DFT results

Task: estimate the ωB97X-D3(BJ) result for gaseous Se(SiMe3)Cl⁺ (doublet, cation of: chloro(trimethylsilyl)selenium).
Answer: q_Hirshfeld(Se) 0.41 e, Hirshfeld charge on the trimethylsilyl ligand 0.47 e, q_Hirshfeld(Cl) 0.13 e, Hirshfeld atomic spin population of selenium 0.76, Hirshfeld spin population on the trimethylsilyl ligand 0.05 and Hirshfeld atomic spin population of chlorine 0.18

Q: What does transition-state theory on r²SCAN+rVV10 give for the reaction O-H* + O-Hf(NEt2)3* → (O)2Hf(NEt2)2* + HNEt2 (later ligand exchange; following O-H* + Hf(NEt2)4 → O-Hf(NEt2)3* + HNEt2; the grafted Hf is bonded to two O of the surface) on monoclinic HfO₂(-111) with hydroxyl coverages of 2.3 OH/nm² (terminal) and 2.3 OH/nm² (bridging) (1.31 nm² simulation cell) (remark: this method missed its lab check on barriers; a higher saddle may lie on the way; the products lie above the transition state)?
A: The lg(k/s⁻¹) at 100 °C is 4.9, the lg(k/s⁻¹) at 200 °C is 6.6, the lg(k/s⁻¹) at 300 °C is 7.8 and the lg(k/s⁻¹) at 400 °C is 8.6.

Task: estimate the CCSD(T)//ωB97X-D3(BJ) result for the gas-phase dissociative electron attachment e⁻ + GeHMeCl → GeHCl⁻ + CH3 (remark: not checked against measurements).
Answer: 0 K thermochemical limit for the reaction 0.47 eV

Task: estimate the PBE0-D3(BJ)//ωB97X-D3(BJ) result for gaseous HfBr2 (name: hafnium dibromide) (remark: not checked against measurements).
Answer: vertical IP 7.94 eV, IP_ad 7.29 eV, vertical electron affinity (VEA) 1.29 eV, adiabatic electron affinity Eea 1.35 eV and first VDE of the corresponding monoanion 1.45 eV